Computed values

Q: What does r2SCAN give for Zn2BaAs2 (space group P-3m1)?
A: The minimum Zn–As interatomic distance is 2.57 Å and the minimum Ba–As interatomic distance is 3.28 Å.

Q: What does r2SCAN shifted to the HSE06 gap give for CsP2IO8 (space group C2/m)?
A: The photon energy hν at the 1 per micron onset of direct absorption is 3.94 eV, the theoretical absorption onset relative to the band gap is 0.29 eV, the photon energy hν at the 10 per micron onset of direct absorption is 4.02 eV, the optical absorption coefficient for vertical transitions at a wavelength of 589 nm is 0.00 per μm and the theoretical maximum power conversion efficiency of a 0.5 μm thick solar cell from direct absorption is 0.0 %.